{"formula": "unterminated amorphous InGaZnO4", "case": "one impact of a neutral 5 eV Cl atom, incident normal to the surface, aimed at a point 0.1 Å from the highest In atom, on a line 1.69 Å from O at the top and 0.10 Å from In 1.2 Å under the top, slab at 0 K", "xc": "r2SCAN molecular dynamics", "remark": "not checked against measurements; one trajectory, not a mean; a learned potential made the glass", "Cl kinetic energy after reflection [eV]": 0.07, "ratio of outgoing to incoming kinetic energy for scattered chlorine [%]": 1.3, "θ_out of reflected Cl w.r.t. the surface normal [degrees]": 86, "scattering angle of reflected Cl relative to the incident direction [degrees]": 94}